DFT results

Compound & System & Functional & Remark & Eth (thermochemical, 0 K) [eV] \\
\hline
the gas-phase dissociative electron attachment e⁻ + IrMe2 → IrMe⁻ + CH3 & - & PBE0-D3(BJ)//ωB97X-D3(BJ) & not checked against measurements & 1.61 \\
gas-phase dissociative ionization e⁻ + Zr(OEt)2 → Zr(OEt)⁺ + OEt + 2 e⁻ & - & PBE0-D3(BJ)//ωB97X-D3(BJ) & not checked against measurements; a ground state's spin is unsure; a structure keeps a stray imaginary mode & 10.55 \\
gas-phase electron-impact reaction e + CF3CH2CF3 → CF3CH2⁺ + CF3 + 2e with rearrangement of the cation & parent molecule: 1,1,1,3,3,3-hexafluoropropane & CCSD(T)//ωB97X-D3(BJ) & - & 13.25 \\
dissociative (e,2e) reaction of gas-phase AuCl(NH3) leading to neutral Au(NH3) and the Cl⁺ ion & - & PBE0-D3(BJ)//ωB97X-D3(BJ) & not checked against measurements & 17.33 \\
gas-phase dissociative ionization e⁻ + InMe(NEt2) → InMe⁺ + NEt2 + 2 e⁻ & - & r²SCAN-D4//ωB97X-D3(BJ) & not checked against measurements & 8.30 \\
gas-phase DI channel e⁻ + NbFCl4 → 2e⁻ + NbCl4⁺ + F & - & r²SCAN-D4//ωB97X-D3(BJ) & not checked against measurements & 12.35 \\
electron-impact ion-pair formation from gas-phase InHF giving InH⁺ and F⁻ & - & r²SCAN-D4//ωB97X-D3(BJ) & not checked against measurements & 8.41 \\
the gas-phase dissociative ionization e⁻ + V(vinyl)Cl3 → VCl3 + C2H3⁺ + 2 e⁻ & - & B2GP-PLYP-D3(BJ)//ωB97X-D3(BJ) & not checked against measurements & 10.93 \\
gas-phase ion-pair formation e⁻ + Au(PMe3) → Au⁻ + PMe3⁺ + e⁻ & - & B2GP-PLYP-D3(BJ)//ωB97X-D3(BJ) & not checked against measurements & 7.02 \\
gas-phase dissociative electron attachment e⁻ + GeCl3(NHMe) → GeCl2(NHMe) + Cl⁻ & - & PBE0-D3(BJ)//ωB97X-D3(BJ) & not checked against measurements & 0.23 \\
gas-phase dissociative electron attachment e⁻ + SiMe → Si⁻ + CH3 & - & ωB97M-V//ωB97X-D3(BJ) & not checked against measurements & 1.75 \\
the gas-phase dissociative electron attachment e⁻ + As(SiH3) → As⁻ + SiH3 & - & PBE0-D3(BJ)//ωB97X-D3(BJ) & not checked against measurements & 1.68 \\
gas-phase DEA reaction TaO2F + e⁻ → TaOF + O⁻ & - & CCSD(T)//ωB97X-D3(BJ) & not checked against measurements & 5.37 \\
SF5⁻ + F dissociation channel of electron attachment to an isolated SF6 molecule & - & CCSD(T)//ωB97X-D3(BJ) & not checked against measurements & 0.47 \\
the gas-phase dissociative electron attachment e⁻ + InCl2(dmae) → InCl2 + dmae⁻ & dmae: 2-dimethylaminoethoxo & r²SCAN-D4//ωB97X-D3(BJ) & not checked against measurements & 2.07 \\
gas-phase dissociative ionization e⁻ + IrCp(CO)(PF3) → IrCp(CO)⁺ + PF3 + 2 e⁻ & - & PBE0-D3(BJ)//ωB97X-D3(BJ) & not checked against measurements & 9.97 \\
gas-phase ion-pair formation e⁻ + C3H8 → nPr⁺ (rearranged) + H⁻ + e⁻ & parent molecule: propane & ωB97M-V//ωB97X-D3(BJ) & not checked against measurements & 10.61 \\
the gas-phase dissociative electron attachment e⁻ + Hacac → CH3C(O)CHC(CH2)OH⁻ + H & parent molecule: acetylacetone (enol) & B2GP-PLYP-D3(BJ)//ωB97X-D3(BJ) & not checked against measurements & 1.76 \\
gas-phase DI channel e⁻ + SiHCl2 → 2e⁻ + SiCl2⁺ + H & - & r²SCAN-D4//ωB97X-D3(BJ) & not checked against measurements & 11.54 \\
the gas-phase dissociative electron attachment e⁻ + LaCl2I → LaCl2⁻ + I & - & r²SCAN-D4//ωB97X-D3(BJ) & not checked against measurements; includes a large, rough spin-orbit shift & 2.63 \\
gas-phase dissociative electron attachment e⁻ + Ge(NMe2) → Ge + NMe2⁻ & - & r²SCAN-D4//ωB97X-D3(BJ) & not checked against measurements; an atom's spin-orbit lowering may be too small & 2.73 \\
gas-phase DI channel e⁻ + SOCl → 2e⁻ + SO⁺ + Cl & - & r²SCAN-D4//ωB97X-D3(BJ) & not checked against measurements & 13.03 \\
the gas-phase ion-pair formation e⁻ + TeF4 → TeF3⁺ + F⁻ + e⁻ & - & PBE0-D3(BJ)//ωB97X-D3(BJ) & not checked against measurements & 9.53 \\
the gas-phase dissociative electron attachment e⁻ + Rh(C5Me5)(CO) → Rh(CO) + C5Me5⁻ & - & B2GP-PLYP-D3(BJ)//ωB97X-D3(BJ) & not checked against measurements; a ground state's spin is unsure & 1.99 \\